Computed values

HfZr₅N₆ in P6̄m2, substitutional B impurity at the N site (B_N) (site 3 of 3), doped with 16.7% boron by optB88-vdW => density of states within about 0.4 eV of the Fermi energy 0.373 states/eV per atom
Zr₄C₃N in R3̄m, substitutional B impurity at the N site (B_N), 1 out of 4 by DFT-PBEsol => density of states within about 0.4 eV of the Fermi energy 0.172 states/eV per atom
CuGaS₂ (copper thiogallate) in Cm, -1% biaxial strain in the (101̄0) plane by DFT-PBE => density of states within about 0.4 eV of the Fermi energy 0.171 states/eV per atom
orthorhombic platinum monosilicide, neutral Si on the Pt site (Si_Pt), 32-site supercell by optB88-vdW => density of states within about 0.4 eV of the Fermi energy 0.284 states/eV per atom
AlBSb₂ in R3m by DFT-PBEsol => density of states within about 0.4 eV of the Fermi energy 0.097 states/eV per atom
LaRu2Si2 in I4/mmm, Sb substituting for Si, 25% Sb by DFT-PBEsol => density of states within about 0.4 eV of the Fermi energy 0.484 states/eV per atom
AgFeO₂ (silver iron oxide) in R3̄m, substitutional Mn impurity at the Fe site (Mn_Fe), doped with 14.3% manganese by DFT (LDA) => density of states within about 0.4 eV of the Fermi energy 0.618 states/eV per atom, spin polarization near the Fermi level -76.24 %, cell spin magnetic moment 8.665 μ_B, maximum spin magnetic moment on a single atom 2.275 μ_B
Mg₅Ge in R32, substitutional Zn impurity at the Mg site (Zn_Mg) (next to 3 Ge and 9 Mg), 1 out of 20 by DFT-PBE (remark: doubtful) => density of states within about 0.4 eV of the Fermi energy 0.450 states/eV per atom
Ru₂CuAl in Pmn2₁ by DFT (LDA) => density of states within about 0.4 eV of the Fermi energy 0.949 states/eV per atom
TaTi₃ in Fm3̄m by DFT-PBEsol => density of states within about 0.4 eV of the Fermi energy 2.000 states/eV per atom, maximum spin magnetic moment on a single atom 0.003 μ_B
HfNb₂CN₂ in P3̄m1, substitutional Zr impurity at the Nb site (Zr_Nb), doped with 12.5% zirconium by DFT-PBEsol => density of states within about 0.4 eV of the Fermi energy 0.335 states/eV per atom
La₂Mn₃Ir₃Ge₄ in P2/m by DFT-PBE => density of states within about 0.4 eV of the Fermi energy 0.586 states/eV per atom, spin polarization near the Fermi level -36.30 %, maximum spin magnetic moment on a single atom 3.018 μ_B